the reaction CH2CHCH2* → CH2CHCH* + H* on Ni/Si-terminated NiSi(010) (axes b < a < c) / optB88-vdW//rev-vdW-DF2 (remark: not checked against measurements) / reaction energy (each species adsorbed separately) 0.09 eV
reaction Ru(EtCp)(dmpd)* → Ru(CH3C(CH)CHC(CH2)CH3)(EtCp)* + H* on Ru(10-15) precovered with 5.9 CO per nm², 1.69 nm² cell, dmpd: 2,4-dimethylpentadienyl / rev-vdW-DF2 (remark: this method missed its lab check on clean surfaces' barriers; the barrier may be too high, as the path starts above the reactants' lowest state; any barrier to entering the layer is left out) / energy of the transition state relative to the gas-phase reactant -3.39 eV
VSi₂ (P6₂22, #180), free-standing (0001) slab, 1.05 nm thick,, 5 atomic layers / PBEsol on rescaled r²SCAN geometries (remark: this method missed its lab check on elements' work functions) / work function 4.14 eV
monoclinic HfO2 (P21/c), Ti on Hf's site next to Y on Hf's site, charge 0, spin 1/2, about C1 symmetry, nucleus: O with 1 Ti at 1.87 Å, 1 Hf at 2.13 Å and 1 Y at 2.46 Å, 2.26 Å from the atom with the most spin / PBEsol on HSE06 geometries (remark: a lower, rearranged state exists) / isotropic ¹⁷O hyperfine coupling a -25.1 MHz / axial ¹⁷O hyperfine coupling b (A∥ = a + 2b) -41.2 MHz / quadrupole coupling eQVzz/h of ¹⁷O -3.99 MHz / net spin on the atom (in its Voronoi cell) 0.271 electrons
V_Si near the interface in SiO₂/4H-SiC model 3, with SiO₂ on both polar faces, 5.8 Å into the 4H-SiC from interface 1, the Si face, (0001), of 4H-SiC against SiO2, at a site bonded to 4 C / r²SCAN (remark: one site in one model; the defect moves or rebonds away from this site; the same calculation in HSE06 missed its lab check) / transition level above valence band of 4H-SiC (0/-1) 1.43 eV
amorphous In-Ga-Zn oxide (In:Ga:Zn = 1:3:6), H atom (of a hydroxyl; nearest O at 1.018 and 1.53 Å; its O has Ga at 1.86 Å (which has 4 O), Zn at 1.97 Å (4 O)) at interstitial H (charge +1; as a hydroxyl; nearest metals Ga at 2.2 Å, Zn at 2.3 Å, Zn at 2.3 Å, Zn at 2.7 Å and Zn at 2.8 Å) / LAK on r²SCAN geometries (remark: such values missed their lab check, which had only other elements; a learned potential made the glass; includes a lasting rearrangement of the glass) / quadrupole coupling C_Q of ²H 0.145 MHz / field-gradient asymmetry η 0.24
uncoated TiN(100) substrate, ordered monolayer of the phosphonic acid C6H6F9O3P (R-PO(OH)2 → RPO3H* + ½ H2, R = 1H,1H,2H,2H-perfluorohexyl), 2.8 molecules per nm², 1 per cell / r²SCAN+rVV10 on rev-vdW-DF2 geometries (remark: not checked against measurements) / reaction energy per molecule (from the uncoated surface and the gas, negative if favourable) -3.54 eV / work function of the uncoated surface 2.79 eV
amorphous In-Zn oxide (In:Zn = 1:2), Zn atom (bonded to 5 O at 1.94 to 2.15 Å), defect-free, quenched sample 7 / LAK on r²SCAN geometries (remark: such values missed their lab check; a learned potential made the glass) / quadrupole coupling C_Q of ⁶⁷Zn -8.8 MHz
Nb_6/Si(100)-p(2×2), clean, asymmetric dimers, lowest flat-lying form / r²SCAN+rVV10 (remark: an atom lies within the surface; the program warned about an electronic state; the flat form isn't level) / shortest Nb-Nb distance within the cluster 2.53 Å / shortest distance to a surface Si atom 2.47 Å / net Bader charge on the cluster 3.34 e / net Hirshfeld spin moment on the cluster 0.1 μB / adhesion energy against the free cluster frozen in this shape (positive if bound) 19.32 eV
ZnCu (Pm3̄m, #221), decohesion between adjacent (111) planes, cut between atomic planes 0.84 Å apart, with Zn outermost on one side and Cu on the other / r²SCAN / traction (at a rigid opening of 1.4 Å) 13.6 GPa / traction (at a rigid opening of 1.9 Å) 8.85 GPa / traction (at a rigid opening of 2.6 Å) 4.24 GPa / traction (at a rigid opening of 3.6 Å) 1.21 GPa
AlNi (Pm3̄m, #221), Cu-O complex (substitutional Cu and off-center substitutional O on two Ni sites), CsCl type structure, 108-site supercell, 4.39 Å apart, on lattice sites 4.96 Å apart, sharing 1 host neighbour, O beside 4 Al and 1 Ni / PBEsol on rescaled r²SCAN geometries (remark: not checked against measurements; may include binding to the vacancy beside O) / binding energy (positive if they attract) 0.009 eV
Ga₂O₃ in the amorphous state, mean spectrum of 8 random O atoms, defect-free, quenched sample 7, 1 eV broadening, energy scale calibrated to ZnO's measured peak / r²SCAN with a full core hole (remark: not checked against measurements; a learned potential made the glass) / peak cross-section of the O K-edge absorption (1st of 2 peaks) 1.09 Mb / peak cross-section of the O K-edge absorption (2nd of 2 peaks) 0.81 Mb
single boron atom on the (0001) face of rhenium / GGA-PBEsol (remark: the same calculation in r2SCAN+rVV10 missed its lab check on barriers) / hopping diffusion barrier in the easiest direction 0.480 eV
gaseous Rh(NMe2)3, name: tris(dimethylamido)rhodium / binary-encounter-Bethe (BEB) theory on G0W0 levels//ωB97X-D3(BJ) (remark: not checked against measurements) / electron-impact ionization rate coefficient (Maxwellian electrons, kT = 2 eV) 2.3e-15 m³/s / electron-impact ionization rate coefficient (Maxwellian electrons, kT = 3 eV) 1.3e-14 m³/s / electron-impact ionization rate coefficient (Maxwellian electrons, kT = 5 eV) 6.2e-14 m³/s / electron-impact ionization rate coefficient (Maxwellian electrons, kT = 10 eV) 2.7e-13 m³/s
amorphous GaZnO_x (Ga/Zn = 1/2), O atom (bonded to 1 Ga and 2 Zn; 2.71 Å from the defect) at an O vacancy holding one H (charge -1; as H on metal; the missing O was bonded to 4 Zn; nearest metals Zn at 1.8 Å, Zn at 1.8 Å, Zn at 2.0 Å, Zn at 2.2 Å and Ga at 3.1 Å) / r²SCAN (remark: such values missed their lab check; a learned potential made the glass; it may ionize in a larger cell; metals trap two of the electrons, and in HSE06 such forms are almost never as stable as charge +1; the sign means little, as η is near 1) / quadrupole coupling C_Q of ¹⁷O 4.80 MHz / field-gradient asymmetry η 0.96
reaction (Cp)* → cyclo[CCHCHCHCH]* + H* on Si-terminated hexagonal MoSi2(10-11) / RPBE//rev-vdW-DF2 / activation barrier from the adsorbed reactant 1.52 eV